Task: estimate the HSE06 ΔSCF on r²SCAN+rVV10 geometries result for a surface Hf atom (bonded to 6 O, and to Cl of the adsorbate; 1.1 Å below the adsorbate-free surface's top heavy atom) beside the adsorbed product of the step O-H* + AlMe2Cl → O-AlMeCl* + CH4 on monoclinic HfO2(001) hydroxylated to 7.6 bridged OH groups/nm² (surface coverage 0.95 nm⁻²) (remark: its lab check passed, but had no case like this; the product may have lower forms; less sure for a transition metal in a compound).
Answer: Hf 4f7/2 chemical shift referenced to the substrate's own Hf 4f7/2 line 0.03 eV

Task: estimate the rev-vdW-DF2 result for the band of the Hf-O stretch of OH bonded to Hf (mixed with the motion of the slab's own bonds; the highest in wavenumber of 3 such; one mode per cell) at the reacting site before the step Hf-O-H* + SiH(NMe2)3 → Hf-O-SiH(NMe2)2* + HNMe2 (earlier: HfCl4 binds at O-H and loses Cl as HCl, then H2O replaces the grafted group's Cl with OH, releasing HCl (three times)) on (101)-oriented alpha-cristobalite SiO2 with 4.9 Q3 Si-OH surface sites per nm² (simulation cell of 1.6 nm²).
Answer: average length of the stretching bonds 1.925 angstrom